Computed values

CdGaSm (P$\bar{6}$2m), pair: Cd Ga | a learned potential | minimum MLIP antisite pair formation energy (cells relaxed with the MLIP, not with DFT) 0.28 eV | energy above the parent crystal of the most favorable other chemical ordering, from a machine-learning interatomic potential in cells optimized by it and not by DFT (smallest cells, or any if clearly below the parent) 23 meV per atom